Calculated properties

| crystal | case | theory | remark | Bader charge on C in the ground state [e] | Bader charge of C with the core hole (hole charge included) [e] | extra electrons in the adsorbate's Bader volumes with the core hole relative to the ground state (overestimate of charge transfer) |
|---|---|---|---|---|---|---|
| bare Rh(111) surface | C atom (in CH3S; bonded to 3 H and S) of reacted MeSH (split into CH3S (on Rh) and H (on Rh)), surface coverage 1.01 nm⁻² | r2SCAN on r2SCAN+rVV10 geometries | other products may be lower | -0.13 | -1.10 | 0.70 |